Calculated properties

## Co4GeSi3 (R3, No. 146), +1% (0001) biaxial strain, out-of-plane dimension fixed
r2SCAN results
strain energy: 3.458 meV per atom
average in-plane normal stress (+ tensile, − compressive): 5.045 GPa

## As2Ga2In3P3 (Imm2, No. 44), +1% (001) biaxial strain, out-of-plane dimension fixed
SevenNet-l3i5 (machine-learned potential) results
strain energy: 2.171 meV per atom
average in-plane normal stress (+ tensile, − compressive): 1.352 GPa

## SSeZn2 (P3m1, No. 156), (11-20)-plane biaxial strain: +2%
Stillinger-Weber (force field) results
strain energy: 6.647 meV per atom
average in-plane normal stress (+ tensile, − compressive): 2.430 GPa

## Ag3Cd (P6_3/mmc, No. 194), uniaxial strain ε = +0.75% along [0001]
MACE-MPA-0 (machine-learned potential) results
strain energy: 0.302 meV per atom
σ_uniaxial (tensile > 0): 0.688 GPa